According to rev-vdW-DF2, the dissociation of adsorbed SiI3OCH(CH3)2 into adsorbed SiI2OCH(CH3)2 and I on the Si/Ti-terminated Ti5Si3(0001) surface (remark: this method missed its lab check; the program warned about an electronic state; it probably has a faster way to split) has a transition-state energy referenced to the vapor-phase reactant of -3.22 eV.
At the rev-vdW-DF2 level, HCOOH* → HCOO* + H* on acac-precovered Mo(110) (2.3 acac/nm²) (1.75 nm² cell, acac: acetylacetonate) (remark: this method missed its lab check on clean surfaces' barriers; the layer has a lower arrangement that the search missed; any barrier to entering the layer is left out) shows a transition-state energy referenced to the vapor-phase reactant of -0.83 eV.
According to r2SCAN+rVV10//rev-vdW-DF2, the reaction (CH3)2NNH2* → N(CH3)2* + NH2* on Ir(111) precovered with 7.8 CO per nm² (1.03 nm² cell) (remark: the same calculation in rev-vdW-DF2 missed its lab check on clean surfaces' barriers; the layer rearranges into a higher form than its reference, and a lower one may exist; any barrier to entering the layer is left out) has a transition-state energy referenced to the vapor-phase reactant of -0.73 eV.
At the optB88-vdW//rev-vdW-DF2 level, WO2Cl2(ads) → WO2Cl(ads) + Cl(ads) on tetragonal WSi2(112) (Si termination, Si precoverage 14.5 nm⁻²) (surface cell area 1.24 nm²) (remark: the same calculation in rev-vdW-DF2 missed its lab check on clean surfaces' barriers; the search may have missed a lower arrangement of the layer) shows a transition-state energy referenced to the vapor-phase reactant of -1.94 eV and an ETS(covered) − ETS(clean), both relative to the gas phase of 0.29 eV.
At the optB88-vdW//rev-vdW-DF2 level, the reaction N2H4* → NH2NH* + H* on Rh(211) precovered with 1.7 hfac per nm² (1.78 nm² cell, hfac: hexafluoroacetylacetonate) (remark: the same calculation in rev-vdW-DF2 missed its lab check on clean surfaces' barriers; the layer has a lower arrangement that the search missed; the barrier may be too high, as the path starts above the reactants' lowest state; the layer rearranges into a higher form than its reference, and a lower one may exist; the search may have missed a lower arrangement of the layer; any barrier to entering the layer is left out) shows a transition-state energy referenced to the vapor-phase reactant of -1.00 eV.
According to rev-vdW-DF2, RuOF4* → RuF4* + O* on Ru(0001) precovered with 4.9 C2H5/nm² (surface cell area 1.02 nm²) (remark: this method missed its lab check on clean surfaces' barriers; the layer has a lower arrangement that the search missed; the saddle has no imaginary mode on a rigid slab; the search may have missed a lower arrangement of the layer; any barrier to entering the layer is left out) has a transition-state energy referenced to the vapor-phase reactant of -4.48 eV.
At the RPBE//rev-vdW-DF2 level, the reaction Sc(acac)3* → Sc(CH3C(O)CHC(CH2)O)(acac)2* + H* on Al/Sc-terminated Al3Sc(111) precovered with 15.3 Al per nm² (2.03 nm² cell, acac: acetylacetonate) (remark: the surface itself rearranges; the layer rearranges into a higher form than its reference, and a lower one may exist) shows a transition-state energy referenced to the vapor-phase reactant of 1.92 eV.
At the rev-vdW-DF2 level, the transfer of one chlorine atom from SiH2Cl2* to the surface, leaving SiH2Cl*, on NiSi(111) (Ni/Si-terminated, 1.7 preadsorbed CH2CHCH2/nm²) (surface cell area 1.16 nm²) (remark: this method missed its lab check on clean surfaces' barriers; any barrier to entering the layer is left out; the saddle is mainly another motion than the bond's breaking) shows a transition-state energy referenced to the vapor-phase reactant of -0.36 eV.
According to rev-vdW-DF2, the transfer of one hydrogen atom from Si3H8* to the surface, leaving SiH3SiHSiH3*, on CoSi(100) (Co/Si-terminated, 3.4 preadsorbed CO/nm²) (surface cell area 1.17 nm²) (remark: this method missed its lab check on clean surfaces' barriers; the barrier may be too low, as DFT didn't follow the whole path) has a transition-state energy referenced to the vapor-phase reactant of -2.28 eV.
According to r2SCAN+rVV10//rev-vdW-DF2, MoI4* dissociation to MoI3* + I* on the (112) face of Si-terminated tetragonal MoSi2 carrying 4.0 N(CH3)2 per nm² (surface cell area 1.24 nm²) (remark: the same calculation in rev-vdW-DF2 missed its lab check on clean surfaces' barriers; the saddle has no imaginary mode on a rigid slab; the layer rearranges into a higher form than its reference, and a lower one may exist) has a transition-state energy referenced to the vapor-phase reactant of -0.17 eV.
At the r2SCAN+rVV10//rev-vdW-DF2 level, the decomposition of *AlH(CH3)2 to *AlH(CH3) and *CH3 over Al-terminated θ-CuAl2(001) already covered by 9.6 Cl adatoms per nm² (surface cell area 1.46 nm²) (remark: the same calculation in rev-vdW-DF2 missed its lab check on clean surfaces' barriers; the layer has a lower arrangement that the search missed; the barrier may be too high, as the path starts above the reactants' lowest state; the surface itself rearranges; the layer rearranges into a higher form than its reference, and a lower one may exist; may include a further rebuilding of the surface; any barrier to entering the layer is left out) shows a transition-state energy referenced to the vapor-phase reactant of -0.08 eV.
According to RPBE//rev-vdW-DF2, the reaction Co(CO)3(NO)* → Co(CO)2(NO)* + CO* on Al/Co-terminated CoAl(110) precovered with 17.6 Co per nm² (0.91 nm² cell) (remark: may include the slab's own magnetism; only an estimate, as no saddle converged; further bonds break past the saddle) has a transition-state energy referenced to the vapor-phase reactant of -0.78 eV.
At the RPBE//rev-vdW-DF2 level, the reaction Ti(CH3)Cl3* → Ti(CH2)Cl3* + H* on Al-terminated γ-TiAl(110) precovered with 8.8 CH3 per nm² (1.37 nm² cell) (remark: the layer has a lower arrangement that the search missed; the surface itself rearranges; the search may have missed a lower arrangement of the layer; may include a further rebuilding of the surface; the layer is metastable; any barrier to entering the layer is left out; only an estimate, as no saddle converged) shows a transition-state energy referenced to the vapor-phase reactant of 3.10 eV.
At the RPBE//rev-vdW-DF2 level, the reaction SiH3Cl* → SiH2Cl* + H* on Si-terminated MnP-type RhSi(011) (axes b < a < c) precovered with 8.8 Cl per nm² (surface cell area 1.58 nm²) shows a transition-state energy referenced to the vapor-phase reactant of 1.76 eV.
According to RPBE//rev-vdW-DF2, Ti(CH3)Cl3* splitting into TiCl3* and CH3* on the (111) facet of C54-TiSi2, Si-terminated, with 3.7 N(CH3)2 per nm² preadsorbed (surface cell area 1.36 nm²) (remark: the barrier may be far too high, as the path may not begin at the reactant's lowest pose; any barrier to entering the layer is left out) has a transition-state energy referenced to the vapor-phase reactant of 1.09 eV.